According to MS0, PbRh₂Cr in I4/mmm has an electronic density of states near the Fermi level (within about 0.4 eV) of 0.387 states/eV per atom and a max. atomic spin moment m_s of 3.051 μB.